Within rSCAN, LaGe2TaO8 (space group I-4m2) (remark: doubtful: it includes the strain energy of another functional's geometry) is found to have a formation energy of -2.53 eV per atom. Within vdW-DF-cx, K3LaBr6 (space group Fm-3m) is found to have a formation energy of -2.07 eV per atom. Sn2SeS3 (space group R-3m) was studied in PBEsol, where its formation energy equals -0.41 eV per atom. Within PET-OMat-S (machine-learned potential), 3C-gallium monophosphide is found to have a formation energy of -0.42 eV per atom. In the lab, it shows a formation enthalpy of -103.8 kJ/mol (from red phosphorus).